DFT results

Compound; System; Functional; Remark; Zn 2p3/2 core-level binding energy (CLBE, from the surface's pre-adsorption vacuum level, aligned to one measured peak) [eV]
bare wurtzite ZnO(10-10) surface; "surface Zn atom (bonded to 3 O, and to O of the adsorbate; level with the adsorbate-free surface's top heavy atom) beside the adsorbed product of the step MeOH → OMe* + H* (MeOH dissociates at a bond to H), coverage 0.75 per nm²"; PBEsol ΔSCF on r2SCAN+rVV10 geometries; "its calibration, in a metal, may not carry over; the product may have lower forms"; 1026.60